[r2SCAN] RbNaPtAs2 (space group C2/c): unit-cell parameter a = 6.628 angstrom, cell length b = 12.63 angstrom, lattice constant c = 6.186 angstrom